First-principles data

Formula; Space group; System; Theory; Remark; Largest spin moment on one atom [μB]
S4O15I2; P1; Se substituting for I (site 1 of 2), 25% Se; rVV10; doubtful: two programs disagree under rVV10; 0.259
CrHf2N3; #71; (001)-oriented surface, 4.6-Å-thick slab; HSEsol; -; 2.627
Al5B20CN24; P1; -; GGA-PBEsol; -; 0.266
Ag8F27Ga4Mg4O; #6; -; r²SCAN; -; 0.352
double perovskite InO6ReSr2; -; (010)-oriented surface, 11.5-Å-thick slab; r²SCAN; -; 1.068
Bi2FeO6Sn; #14; (010)-oriented surface, 9.0-Å-thick slab; HSE06; -; 3.513
CMnN2; #166; -; OFR2; -; 4.357
CrMo2W; #216; -; GGA-PBEsol; -; 0.000
O7Si2TiY; #5; -; optB86b-vdW+U; -; 0.924
O6Sn2V; #12; -; LDA; -; 1.113
BiMnNbO5; #1; -; r²SCAN; -; 4.301
S2Se2UZr; #31; -; HSE12s; -; 1.853